First-principles data

At the r²SCAN+SOC level, W$_5$Nb$_3$ in P4/mmm shows a calculated bandgap of 0.00 eV.

According to GGA-PBEsol, Cu$_4$ScLuO$_8$ in I-4 has a calculated bandgap of 0.00 eV.